Calculated properties

PBEsol on rescaled r2SCAN geometries gives a fluorine interstitial defect (F_i) in W (tungsten) [Im-3m] (in equilibrium with F2 at 1 bar, compound phases excluded) (remark: not checked against measurements) a common logarithm of the equilibrium F-to-host atom ratio in solid solution at 100 °C of -44.1, a common logarithm of the equilibrium F-to-host atom ratio in solid solution at 400 °C of -26.2 and a common logarithm of the equilibrium F-to-host atom ratio in solid solution at 800 °C of -17.9.
r²SCAN predicts that off-center O on Co's site in CoSi (cobalt monosilicide) [P2_13] (remark: not checked against measurements; it's magnetic in only some functionals) has an E_f − E_f,min for O sites, Co-rich limit bounded by zero native defect formation energy of 0.80 eV, an E_f − E_f,min for O sites, Si-rich limit bounded by zero native defect formation energy of 0.00 eV and a formation energy relative to the most stable O site, at the midpoint of the chemical potential range of 0.00 eV.